ML MoS2/Ag(111) interface by r2SCAN+rVV10 -> W_ad (unrelaxed) 0.724 J m⁻², monolayer–substrate separation 2.666 Å, contact work function 4.542 eV, sheet-induced vacuum level shift 0.009 eV